{"compound": "bare Si(111)-2×2 with adatoms", "system": "band of the antisymmetric As-H stretch of AsH2 bonded to Si (one mode per cell) at the reacting site after the step AsH3(g) → AsH2* + H* (at an adatom and the nearest rest atom (bare Si and bare Si)), in-plane cell area of 1.5 nm²", "method": "PBEsol", "remark": "not checked against measurements; the product may have lower forms", "infrared intensity (per cell, field normal to the surface) [km/mol]": 0.0}
{"compound": "alpha-cristobalite SiO2 (101) surface carrying 4.9 × 10¹⁴ NH2/cm²", "system": "band of the twist of NH2 bonded to Hf and Si (the higher in wavenumber of 2 such; one mode per cell) at the reacting site after the step N-H* + HfCl4 → N-HfCl3* + HCl, in-plane cell area of 1.6 nm²", "method": "rev-vdW-DF2", "remark": "not checked against measurements; one of several forms of this termination; the product may have lower forms", "infrared intensity (per cell, field normal to the surface) [km/mol]": 6.2}